Within r2SCAN, ZnTiCl<sub>6</sub> (No. 225) is found to have a volume of 27.3 Å³/atom.
Ir<sub>4</sub>CoAl<sub>5</sub> (No. 123) (+1.2% biaxial strain parallel to (001)) was studied in r2SCAN, where its volume equals 13.2 Å³/atom.
Sc<sub>5</sub>SiSe<sub>4</sub>S (No. 12) (-3% biaxial strain parallel to (001)) was studied in PBEsol, where its volume equals 19.9 Å³/atom.
Within PBEsol, LiTaSe<sub>3</sub> (No. 161) is found to have a volume of 21.3 Å³/atom.